First-principles data

Ge vacancy near the pseudomorphic Si0.5Ge0.5/Si(001) interface, 2.1 Å into the Si0.5Ge0.5 from interface 1, at a site bonded to 4 Si / HISS (remark: one site in one model; a metastable level in HSE06; a nearby site is lower; a lower state of another sort isn't counted; not converged with the cell's size; the same calculation in HSE06 missed its lab check) / 0/-2 trap level above the Si0.5Ge0.5 valence band edge: 0.58 eV